formula  system  method  remark  result
clean (110) surface of molybdenum  C atom (bonded to 3 H and C) of intact adsorbed Pt(MeCp)Me3, surface coverage 0.89 nm⁻²  PBEsol ΔSCF on r2SCAN+rVV10 geometries  its lab check passed, but had no case like this; partly dissociated, with a bond stretched by over 18%  core-level C 1s binding energy (from the Fermi level, calibrated to one measured line) 284.95 eV
bare monoclinic-phase ZrO2 (-111) substrate  C atom (bonded to 2 H and 2 C; one of 2 alike) of intact adsorbed BuSH, surface coverage 0.75 nm⁻²  PBEsol ΔSCF on r2SCAN+rVV10 geometries  its lab check passed, but had no case like this; at best metastable, as a reacted form is lower  core-level C 1s binding energy (from the vacuum level of the adsorbate-free surface, calibrated to one measured line) 289.89 eV
(101)-oriented α-cristobalite SiO2 with a single-silanol surface concentration of 4.9 × 10¹⁴ cm⁻²  C atom (in a molecule with no bond to the surface; bonded to H, 2 C and Hf; one of 10 alike) of intact adsorbed HfCp2Cl2, surface coverage 0.61 nm⁻²  PBEsol ΔSCF on r2SCAN+rVV10 geometries  its lab check passed, but had no case like this  core-level C 1s binding energy (from the vacuum level of the adsorbate-free surface, calibrated to one measured line) 290.57 eV
fluorinated (001) surface of monoclinic HfO2 with a bridging F coverage of 7.6 nm⁻²  C atom (bonded to H, 2 C and Ru, and to Hf of the surface) of intact adsorbed Ru(EtCp)2, surface coverage 0.95 nm⁻²  HSE06 ΔSCF on r2SCAN+rVV10 geometries  its lab check passed, but had no case like this; one of several forms of this termination; the surface is metastable, as it has a lower form  core-level C 1s binding energy (from the vacuum level of the adsorbate-free surface, calibrated to one measured line) 289.86 eV